compound; symmetry; functional; directional harmonic mean hole mass ⟨1/m_h*⟩⁻¹ [m0]
BiTeF; P63mc, no. 186; DFT (LDA); 0.365